Computed values

* silicon, platinum at an interstitial site (Pt_i), charge +1, spin 1/2, about C2h symmetry, nucleus: Si with 4 Si at 2.35 to 2.37 Å, 3.75 Å from the atom with the most spin, mean of 4 alike: HSE06 (remark: probably depends on the cell's size; the isotropic part lacks core polarization) principal ²⁹Si hyperfine value (smallest in size) -3.59 MHz, principal ²⁹Si hyperfine value (middle in size) -3.65 MHz, principal ²⁹Si hyperfine value (largest in size) -8.96 MHz
* Cu(111) (clean surface), ordered monolayer of the phosphonic acid C4H11O3P (R-PO(OH)2 → RPO3* + H2, R = butyl), coverage 5.21 molecules nm⁻², 2 per surface cell: BEEF-vdW on rev-vdW-DF2 geometries (remark: this kind of calculation missed its lab check; such changes were mostly too negative; includes a rearrangement of the surface; without spin, though the layer may be magnetic) change in work function on coating -0.31 eV
* the gas-phase dissociation MoCl3(PMe3)⁺ → MoCl2(PMe3)⁺ + Cl: ωB97M-V//ωB97X-D3(BJ) (remark: not checked against measurements) dissociation energy at 0 K 3.84 eV
* Ag on Ta's site in amorphous Ta40W35Si25, mean over sites: r2SCAN (remark: not checked against measurements; a learned potential made the glass; only 2 sites gave a value) substitution energy (against bulk Ag and bulk Ta) 1.90 eV